{"compound": "beta-SiC", "system": "Cr_Si defect, 1×10^20 uncharged defects per cm³, each with 2 unpaired electrons", "method": "r²SCAN + T-matrix and Boltzmann transport", "remark": "this method missed its lab check; leaves out scattering by the defect's spin or reorientation; may not be converged in the phonon mesh", "lattice thermal conductivity at 300 K with defect scattering from the mass difference only [W/m-K]": 341, "lattice thermal conductivity at 300 K with defect scattering from force-constant changes only [W/m-K]": 376}